{"compound": "beta-Si3N4", "system": "Au_Si center, off-centre Au configuration, q = -3, n_def = 1 × 10^20 cm^-3, phonon–electron scattering omitted, directional avg.", "method": "PBEsol (partly with r2SCAN force constants) + T-matrix and Boltzmann transport", "remark": "the same calculation in r2SCAN missed its lab check on dopants that give free carriers; the defect's scattering is probably a little low; this method makes the pure crystal's conductivity far too high", "added thermal resistivity at 300 K [m K/kW]": 23}